Simulation summary

At the DFT (PBEsol) level, antimony on the selenium site in Ag2CdS3SeSi (Cm) (1/4 substitution) shows a substitution energy E_sub of 1.67 eV.